{"formula": "reaction Al(dmap)* → Al* + dmap* on Al-terminated Ni2Al3(10-11)", "case": "dmap: 1-dimethylamino-2-propoxide", "xc": "harmonic transition-state theory on r2SCAN+rVV10//rev-vdW-DF2", "remark": "the same calculation in rev-vdW-DF2 missed its lab check on barriers; DFT didn't follow the whole path", "log10(k_f/s⁻¹) at 200 °C": 4.4, "log10(k_f/s⁻¹) at 300 °C": 5.9, "log10(k_f/s⁻¹) at 400 °C": 6.9, "log10 of the reverse reaction rate per site in s⁻¹ at unit coverages and 300 °C": 2.9}
{"formula": "elementary step CF₃C(O)₂CC(CF₃)O* + * → CC(CF₃)O* + CF₃C(O)O* on Ir(100)", "xc": "harmonic transition-state theory on rev-vdW-DF2", "remark": "this method missed its lab check on barriers", "log10(k_f/s⁻¹) at 200 °C": 8.8, "log10(k_f/s⁻¹) at 300 °C": 9.6, "log10(k_f/s⁻¹) at 400 °C": 10.2, "log10 of the reverse reaction rate per site in s⁻¹ at unit coverages and 300 °C": 2.1}
{"formula": "reaction Cu(hfac)2* → Cu(hfac)* + hfac* on Al/Cu-terminated θ-CuAl2(101)", "case": "hfac: hexafluoroacetylacetonate", "xc": "harmonic transition-state theory on optB88-vdW//rev-vdW-DF2", "remark": "the same calculation in rev-vdW-DF2 missed its lab check on barriers; a bond is so stretched that an adsorbate may be little more than its pieces; the program warned about an electronic state; it probably has a faster way to split; no saddle was found on the path; further bonds break past the saddle", "log10(k_f/s⁻¹) at 200 °C": 13.0, "log10(k_f/s⁻¹) at 300 °C": 13.1, "log10(k_f/s⁻¹) at 400 °C": 13.1}
{"formula": "the reaction (CH3)3CNH2* → CH3C(CH2)(CH3)NH2* + H* on Pt(111)", "xc": "harmonic transition-state theory on optB88-vdW//rev-vdW-DF2", "remark": "the same calculation in rev-vdW-DF2 missed its lab check on barriers", "log10(k_f/s⁻¹) at 200 °C": 3.3, "log10(k_f/s⁻¹) at 300 °C": 4.9, "log10(k_f/s⁻¹) at 400 °C": 6.0, "log10 of the reverse reaction rate per site in s⁻¹ at unit coverages and 300 °C": 5.0, "log10 of the fraction of gas-phase collisions with the surface that lead to reaction at 300 °C": 0.0}
{"formula": "reaction MoCp(CO)2(NO)* + O* → MoCp(CO)(NO)* + CO2* on Mo(110) precovered with 11.4 O per nm²", "case": "1.75 nm² surface supercell", "xc": "harmonic transition-state theory on rev-vdW-DF2", "remark": "this method missed its lab check on clean surfaces' barriers; the layer rearranges into a higher form than its reference, and a lower one may exist; the layer rearranges into a lower form than its reference; the layer has a lower arrangement that the search missed; may be too fast, as any rise to the separated fragments isn't counted", "log10 of the forward rate constant in site⁻¹ s⁻¹ at 200 °C and unit coverages": -9.7, "log10 of the forward rate constant in site⁻¹ s⁻¹ at 300 °C and unit coverages": -5.6, "log10 of the forward rate constant in site⁻¹ s⁻¹ at 400 °C and unit coverages": -2.7}
{"formula": "reaction cyclo[CCCHCHCH]* → CCHCHCHC* on Al-terminated D023-ZrAl3(110)", "xc": "harmonic transition-state theory on r2SCAN+rVV10//rev-vdW-DF2", "remark": "the same calculation in rev-vdW-DF2 missed its lab check on barriers", "log10(k_f/s⁻¹) at 200 °C": 2.6, "log10(k_f/s⁻¹) at 300 °C": 4.5, "log10(k_f/s⁻¹) at 400 °C": 5.9, "log10(k_rev/s⁻¹) at 300 °C": 9.1}
{"formula": "decomposition of chemisorbed or physisorbed CH₃CC to surface-bound CH₂CC and H on Co/Si-terminated CoSi₂(110)", "xc": "harmonic transition-state theory on optB88-vdW//rev-vdW-DF2", "remark": "the same calculation in rev-vdW-DF2 missed its lab check on barriers", "log10(k_f/s⁻¹) at 200 °C": -0.4, "log10(k_f/s⁻¹) at 300 °C": 1.8, "log10(k_f/s⁻¹) at 400 °C": 3.3, "log10 of the reverse reaction rate per site in s⁻¹ at unit coverages and 300 °C": 4.4}
{"formula": "SiIOH* dissociating to OH* + SiI* on Mo/Si-terminated tetragonal MoSi₂ (110)", "xc": "harmonic transition-state theory on optB88-vdW//rev-vdW-DF2", "remark": "the same calculation in rev-vdW-DF2 missed its lab check on barriers", "log10(k_f/s⁻¹) at 200 °C": 2.6, "log10(k_f/s⁻¹) at 300 °C": 4.3, "log10(k_f/s⁻¹) at 400 °C": 5.5, "log10 of the reverse reaction rate per site in s⁻¹ at unit coverages and 300 °C": 6.7}
{"formula": "reaction CHCHCCH* + O* → CHCCHC* + OH* on the Rh(100) surface", "xc": "harmonic transition-state theory on rev-vdW-DF2", "remark": "this method missed its lab check on barriers", "log10 of the forward rate constant in site⁻¹ s⁻¹ at 200 °C and unit coverages": 1.4, "log10 of the forward rate constant in site⁻¹ s⁻¹ at 300 °C and unit coverages": 3.4, "log10 of the forward rate constant in site⁻¹ s⁻¹ at 400 °C and unit coverages": 4.8, "log10 of the reverse reaction rate per site in s⁻¹ at unit coverages and 300 °C": 3.9}
{"formula": "Ti(C₆H₆)₂(ads) → Ti(C₆H₆)(ads) + C₆H₆(ads) on C54-TiSi₂(131), Si/Ti-terminated, Miller indices referred to axes a < b < c", "xc": "harmonic transition-state theory on RPBE//rev-vdW-DF2", "remark": "the saddle is mainly another motion than the bond's breaking", "log10(k_f/s⁻¹) at 200 °C": 0.6, "log10(k_f/s⁻¹) at 300 °C": 2.6, "log10(k_f/s⁻¹) at 400 °C": 3.9, "log10 of the reverse reaction rate per site in s⁻¹ at unit coverages and 300 °C": -7.7, "log10 of the fraction of gas-phase collisions with the surface that lead to reaction at 300 °C": -12.9}
{"formula": "reaction Ru(EtCp)(dmpd)* → Ru(dmpd)* + (EtCp)* on Ru(10-15) precovered with 5.9 NH per nm²", "case": "1.69 nm² cell, dmpd: 2,4-dimethylpentadienyl", "xc": "harmonic transition-state theory on optB88-vdW//rev-vdW-DF2", "remark": "the same calculation in rev-vdW-DF2 missed its lab check on clean surfaces' barriers; the layer rearranges into a higher form than its reference, and a lower one may exist; the barrier may be far too high, as the path may not begin at the reactant's lowest pose; the saddle has no imaginary mode on a rigid slab; the search may have missed a lower arrangement of the layer; may be too fast, as any rise to the separated fragments isn't counted", "log10(k_f/s⁻¹) at 200 °C": 8.2, "log10(k_f/s⁻¹) at 300 °C": 9.1, "log10(k_f/s⁻¹) at 400 °C": 9.7}
{"formula": "reaction TiF4* → TiF3* + F* on Al-terminated γ-TiAl(110) precovered with 8.8 CH3 per nm²", "case": "1.37 nm² surface supercell", "xc": "harmonic transition-state theory on optB88-vdW//rev-vdW-DF2", "remark": "the same calculation in rev-vdW-DF2 missed its lab check on clean surfaces' barriers; the surface itself rearranges; the layer rearranges into a higher form than its reference, and a lower one may exist; the layer has a lower arrangement that the search missed; the barrier may be too high, as the path starts above the reactants' lowest state; the search may have missed a lower arrangement of the layer; may include a further rebuilding of the surface; the layer is metastable; may be too fast, as any rise to the separated fragments isn't counted", "log10(k_f/s⁻¹) at 200 °C": -3.2, "log10(k_f/s⁻¹) at 300 °C": -0.3, "log10(k_f/s⁻¹) at 400 °C": 1.6}
{"formula": "the reaction Co(tmeda)(C2H5)Cl* → Co(tmeda)(C2H4)Cl* + H* on Co(0001)", "case": "tmeda: tetramethylethylenediamine", "xc": "harmonic transition-state theory on optB88-vdW//rev-vdW-DF2", "remark": "the same calculation in rev-vdW-DF2 missed its lab check on barriers; the barrier may be far too high, as the path may not begin at the reactant's lowest pose; further bonds break past the saddle", "log10(k_f/s⁻¹) at 200 °C": -3.1, "log10(k_f/s⁻¹) at 300 °C": -0.5, "log10(k_f/s⁻¹) at 400 °C": 1.3}
{"formula": "adsorbed cyclo[CH(SiCl₃)CHCHCHCH] → adsorbed cyclopentadienyl + adsorbed SiCl₃ on ScSi(010), Sc/Si-terminated, axes c < a < b", "xc": "harmonic transition-state theory on r2SCAN+rVV10//rev-vdW-DF2", "remark": "the same calculation in rev-vdW-DF2 missed its lab check on barriers; no saddle was found on the path", "log10(k_f/s⁻¹) at 200 °C": 13.0, "log10(k_f/s⁻¹) at 300 °C": 13.1, "log10(k_f/s⁻¹) at 400 °C": 13.1, "log10 of the reverse reaction rate per site in s⁻¹ at unit coverages and 300 °C": -7.6, "log10 of the fraction of gas-phase collisions with the surface that lead to reaction at 300 °C": 0.0}
{"formula": "SiH₃N(CH₃)₂* → SiH₂N(CH₃)₂* + H* on Br-precovered, Si-terminated tetragonal WSi₂(112) (6.4 Br/nm²)", "case": "1.24 nm² surface supercell", "xc": "harmonic transition-state theory on rev-vdW-DF2", "remark": "this method missed its lab check on clean surfaces' barriers; the surface itself rearranges; the layer has a lower arrangement that the search missed; the layer rearranges into a higher form than its reference, and a lower one may exist; DFT didn't follow the whole path; may be too fast, as any rise to the separated fragments isn't counted", "log10(k_f/s⁻¹) at 200 °C": -0.6, "log10(k_f/s⁻¹) at 300 °C": 1.2, "log10(k_f/s⁻¹) at 400 °C": 2.5}
{"formula": "reaction Ti(N(CH3)2)2Cl2* + H* → Ti(N(CH3)2)Cl2* + HN(CH3)2* on Al-terminated Al3Ti(110) precovered with 17.1 H per nm²", "case": "1.4 nm² surface supercell", "xc": "harmonic transition-state theory on optB88-vdW//rev-vdW-DF2", "remark": "the same calculation in rev-vdW-DF2 missed its lab check on clean surfaces' barriers; the layer rearranges into a higher form than its reference, and a lower one may exist; the surface itself rearranges; the search may have missed a lower arrangement of the layer; may be too fast, as any rise to the separated fragments isn't counted", "log10 of the forward rate constant in site⁻¹ s⁻¹ at 200 °C and unit coverages": -2.2, "log10 of the forward rate constant in site⁻¹ s⁻¹ at 300 °C and unit coverages": 0.4, "log10 of the forward rate constant in site⁻¹ s⁻¹ at 400 °C and unit coverages": 2.3}